First-principles data

When O vacancy with added H near the amorphous HfO2/amorphous InGaZn4O7 interface (at a depth of 1.8 Å in amorphous InGaZn4O7 from interface 1) is calculated with HSE06 hybrid DFT (remark: one site in one model; a lower structure may be missing; the passivant doesn't stay bonded at the defect; binding against interstitial H probably comes from the glass's unlike sites, not an attraction; not checked against measurements), the Eb(H) referenced to H interstitial 5.8 Å inside a-InGaZn4O7, bound > 0, EF = midgap of a-InGaZn4O7 is 0.34 eV.